reaction Rh(Me-amd)(CO)* → Rh(Me-amd)* + CO* on Rh(111), Me-amd: N,N'-dimethylacetamidinate by harmonic transition-state theory on RPBE//rev-vdW-DF2 (remark: an earlier saddle may be higher) => log10 kf(200 °C) in s⁻¹ 6.0, log10 kf(300 °C) in s⁻¹ 7.3, log10 kf(400 °C) in s⁻¹ 8.0, 300 °C reverse rate constant per site at unit coverages, log10(k/s⁻¹) 13.1
interstitial oxygen in a stack of amorphous HfO2 sandwiched between TiN(001) electrodes with 5.2 more O atoms per nm², 4.3 Å from the electrode's outer plane at interface 1, in the amorphous HfO2, 8.6×10¹³ per cm² by hybrid DFT (HSE06) (remark: one site in one model) => number of electrons donated to the metal gate by the defect, Bader partitioning -0.68, distance from the O atom to its nearest bonded neighbour, Hf 1.87 Å, Bader partial charge of O -1.25 e
oxygen vacancy in amorphous In–Ga–Zn–O (In:Ga:Zn = 2:3:1), 174-atom sample no. 2, Fermi level at the conduction band minimum, against ½O2 by DD-PBE0 (remark: a learned potential made the glass; not checked against measurements; the highest saddle's energy is only estimated; corrected for the glass's own relaxation) => combined formation (lowest) and long-range migration energy, E_f + Eb, in the +2 charge state 4.60 eV
isolated neutral S–Zr diatomic system, lowest electronic state found, spin-unrestricted by scalar-relativistic CCSD(T) (remark: unlike r2SCAN's) => net number of unpaired electrons at 1.3 Å 2, net number of unpaired electrons at 1.4 Å 0.00, net number of unpaired electrons at 1.5 Å 0.00, net number of unpaired electrons at 1.6 Å 0.00, net number of unpaired electrons at 1.8 Å 0.00, net number of unpaired electrons at 2 Å 0.00
amorphous In-Zn oxide (In:Zn = 1:2), O atom (bonded to 4 Zn at 1.91 to 2.01 Å), defect-free, quenched sample 2 by HSE06 on r2SCAN geometries (remark: such values missed their lab check; a learned potential made the glass) => ¹⁷O C_Q 1.82 MHz
polar orthorhombic (Pca21) HfO2 with Sr on 3.12% of the cation sites and compensating vacancies on 1.56% of the O sites, (111) film at -1% biaxial strain, one quasi-random Hf31SrO63 cell, uniform polarization reversal with oxygen crossing the cation planes, through Pbcm by r2SCAN+rVV10 => mean displacement of the anion sublattice relative to the cation sublattice 0.665 Å, path-averaged Z* per anion -2.04 e
the aqueous equilibrium [Zn(H2O)6]²⁺ + C2H2N3⁻ ⇌ [Zn(C2H2N3)(H2O)5]⁺ + H2O, ligand, in any protonation state: 1,2,3-triazole by PBE0-D3(BJ)/SMD//B3LYP-D4 with no outer waters (remark: the same calculation in ωB97M-V/SMD missed its lab check; the method's mean absolute error on like measurements is 8.8 log units) => log10 K_assoc at T = 25 °C 9.8
the gas-phase protolysis Pt(MeCp)(CH3)3 + HI → Pt(CH3)3I + MeCpH, MeCpH: 1-methylcyclopentadiene by transition-state theory with Eckart tunneling on ωB97M-V//ωB97X-D3(BJ) (remark: this method missed its lab check on rates) => log₁₀[k∞(100 °C)/(cm³ molec⁻¹ s⁻¹)] -23.9, log₁₀[k∞(200 °C)/(cm³ molec⁻¹ s⁻¹)] -21.8, log₁₀[k∞(300 °C)/(cm³ molec⁻¹ s⁻¹)] -20.4, log₁₀[k∞(400 °C)/(cm³ molec⁻¹ s⁻¹)] -19.4